Computed values

| crystal | system | functional | remark | ionisation energy [eV] |
|---|---|---|---|---|
| SnO<sub>2</sub> | free-standing 2D crystal | GGA-PBEsol | - | 8.40 |
| CdPb3O4 | sheet, +2.4% biaxial strain in its plane | GGA-PBEsol | doubtful | 4.16 |
| PbSnO2 | sheet, +0.75% uniaxial strain along a shortest lattice vector | revPBE | doubtful | 5.38 |
| BN | sheet, +2% biaxial strain in its plane | rev-vdW-DF2 | - | 6.05 |
| H<sub>2</sub>CdO<sub>2</sub> | free-standing 2D crystal | GGA-PBEsol | - | 4.31 |
| WSeTe | free-standing 2D crystal | HSE06@PBE | - | 4.93 |
| BiGe<sub>2</sub>SbS<sub>5</sub> | free-standing 2D crystal, biaxial in-plane strain ε = +2.25% | GGA-PBE | doubtful | 5.78 |
| GeTe | free-standing 2D crystal | rev-vdW-DF2 | - | 4.44 |
| PtS2 | sheet | GGA-PBEsol | - | 6.35 |
| HfS<sub>2</sub> | free-standing 2D crystal | GGA-PBE | - | 6.42 |
| Bi<sub>2</sub>ScIn<sub>3</sub>Sb<sub>2</sub>Te<sub>12</sub> | free-standing 2D crystal, biaxial in-plane strain ε = +3% | r2SCAN+rVV10 | - | 5.48 |
| Pb<sub>3</sub>GeSSe<sub>2</sub>Te | free-standing 2D crystal, uniaxial strain of +1.5% parallel to the shortest primitive vector, no Poisson relaxation | HSEsol | doubtful | 5.08 |
| MgIn<sub>2</sub>Se<sub>4</sub> | free-standing 2D crystal | GGA-PBE | - | 5.06 |
| BiSbSe<sub>2</sub>Te | free-standing 2D crystal, biaxial in-plane strain ε = +1% | GGA-PBE | - | 5.71 |
| TiMo<sub>3</sub>S<sub>6</sub>Se<sub>2</sub> | free-standing 2D crystal, biaxial in-plane strain ε = +2% | HSE | doubtful: the step to a band edge, which was taken from another method's bands, may not hold here | 6.23 |
| SnS<sub>2</sub> | free-standing 2D crystal | HSE | - | 7.42 |
| TiSSe | free-standing 2D crystal | PW91 | - | 6.34 |
| W<sub>3</sub>Se<sub>5</sub>S | free-standing 2D crystal, biaxial in-plane strain ε = +2% | rSCAN | doubtful | 5.41 |
| ordered WS<sub>1.5</sub>Se<sub>0.5</sub> | free-standing 2D crystal, biaxial in-plane strain ε = +3% | GGA-PBEsol | doubtful | 5.30 |
| SnSb<sub>2</sub>S<sub>2</sub>Te<sub>2</sub> | free-standing 2D crystal, biaxial in-plane strain ε = +2% | HSE06@PBE | doubtful | 5.38 |
| GeSSe | sheet, -1% biaxial strain in its plane | HSE06+D3(BJ) | doubtful | 6.14 |
| Cd3ZnBr8 | sheet, on the lattice of Cd3ZnCl8 | RPBE | - | 6.57 |
| Sb<sub>2</sub>S<sub>3</sub> | free-standing 2D crystal, -1.6% uniaxial strain along the shortest lattice vector | HSE06@PBE | - | 6.13 |
| YCl3 | sheet | HSE | - | 9.37 |
| SnS | sheet, +1.5% biaxial strain in its plane | HSE06@PBE | - | 4.78 |
| MoTe<sub>2</sub> | free-standing 2D crystal | rSCAN | - | 5.11 |
| W<sub>3</sub>S<sub>5</sub>Se | free-standing 2D crystal, +2.25% uniaxial strain along the shortest lattice vector | GGA-PBEsol | doubtful | 5.52 |
| ordered Hf<sub>0.5</sub>Zr<sub>0.5</sub>S<sub>2</sub> | free-standing 2D crystal | revPBE | - | 6.28 |
| CaCl<sub>2</sub> | free-standing 2D crystal | revPBE+D3(BJ) | - | 8.18 |
| TiS<sub>2</sub> | free-standing 2D crystal | HSE | - | 6.25 |
| GeGaSbTe4 | sheet, +3.6% biaxial strain in its plane | rSCAN | doubtful | 5.49 |
| InSe | free-standing 2D crystal | HSE06@PBE | - | 6.38 |